Simulation summary

Formula, Symmetry, System, Functional, Remark, CQ(⁶⁹Ga) [MHz], Voronoi spin population of the atom [electrons]
alpha-GaN, -, "F_N–Ca_Ga center, charge 0, spin 1/2, about C1 symmetry, nucleus: Ga with 3 N at 1.96 Å, with the most spin", PBEsol on HSE06 geometries, this charge is never the stable one, 29.6, 0.353
beta-Ga2O3, C2/m, "Fe on Ga's site next to Zn on Ga's site, charge +1, spin 3/2, on the Ga site with 4 O at a mean 1.84 Å and the Ga site with 6 O at a mean 2.00 Å, about C1 symmetry, nucleus: Ga with 6 O at 1.91 to 2.11 Å, 3.09 Å from the atom with the most spin", DD-PBE0 on HSE06 geometries, the ground state is unsure, 20.1, 0.003